## SnGeS2Te2, ultrathin sheet
PBEsol results
remark: doubtful: it includes the strain energy of another functional's geometry
formation energy: -0.11 eV per atom